Calculated properties

According to r²SCAN+rVV10, cubic In (indium) (Fm3̄m) has a density of 7.43 g/cm³, an energy above competing phases of 0 meV/atom, a cohesive energy of 2.65 eV/atom and a states at Fermi level of 0.43 per eV per atom. In the lab, In (face-centred tetragonal, I4/mmm) shows a density of 7.3 g/cm³ (293.2 K). In the lab, In (tetragonal, I4/mmm) shows a cohesive energy of 2.52 eV per atom.
At the r²SCAN+rVV10 level, tetradymite (Bi2Te2S) (R-3m) shows a density of 7.34 g/cm³, an energy above competing phases of -11 meV/atom and a cohesive energy of 2.98 eV/atom. Experiment gives it a density of 7.5 g/cm³ (tetradymite, natural mineral).
According to r2SCAN, hexagonal Hf₂CoAl₃ (P6₃/mmc) has a density of 8.53 g/cm³, an energy above competing phases of 0 meV/atom, a cohesive energy of 5.23 eV/atom and a states at Fermi level of 0.50 per eV per atom.
At the r2SCAN level, Zr8C4N (R-3m) shows a density of 6.39 g/cm³, an energy above competing phases of 24 meV/atom, a cohesive energy of 7.20 eV/atom and a states at Fermi level of 0.28 per eV per atom.
According to PBEsol, Zr4Pd2O (Fd-3m) has a density of 8.31 g/cm³, an energy above competing phases of 4 meV/atom and a states at Fermi level of 1.10 per eV per atom.
According to r²SCAN+rVV10, tetragonal SrCaCd (P4/nmm) has a density of 3.71 g/cm³, an energy above competing phases of 8 meV/atom, a cohesive energy of 2.07 eV/atom and a states at Fermi level of 0.90 per eV per atom.
According to r²SCAN+rVV10, Ba(N3)2 (P21/m) has a density of 3.31 g/cm³, an energy above competing phases of 59 meV/atom and a cohesive energy of 4.72 eV/atom. When it is measured, the density is 3.22 g/cm³.
According to r²SCAN+rVV10, orthorhombic Li₂B₃O₄F₃ (P2₁2₁2₁) has a density of 2.20 g/cm³, an energy above competing phases of 6 meV/atom and a cohesive energy of 5.87 eV/atom.